Computed values

AlCuGeTe₄ (I4̄); r2SCAN+rVV10; 5s-projected electron count per Te site in the occupied bands: 1.8; occupied Te 5s band centre relative to the VBM: -11.34 eV; 5p-projected electron count per Te site in the occupied bands: 4.3; occupied Te 5p band centre relative to the VBM: -2.89 eV
InZnRh₄Sc₂ (R3̄m); r²SCAN; wavelength at the reflectance minimum: 560 nm; reflectivity at the dip wavelength: 40 %
YSr₂LiTe₄ (P2/m); r2SCAN+rVV10; E_f: -1.74 eV per atom
Y5V2O12 (C2/m); r2SCAN+U; E_f: -3.51 eV per atom